{"formula": "reaction Mo(CH2CHCH)Cp(CO)2* → MoCp(CO)2* + CH2CHCH* on Mo(110)", "xc": "RPBE//rev-vdW-DF2", "forward activation barrier from the adsorbed reactant [eV]": 0.44}
{"formula": "bare monoclinic HfO2(-111)", "case": "one impact of a neutral 5 eV F atom, incident along the normal, on a line that passes 0.80 Å from O 1.2 Å below the top and 1.59 Å from Hf 1.2 Å below the top, slab at 0 K, at the moment of the greatest force on the projectile", "xc": "r2SCAN meta-GGA", "remark": "not checked against measurements; one trajectory, not a mean", "system potential energy measured from that of the unperturbed target and the free projectile [eV]": 1.98}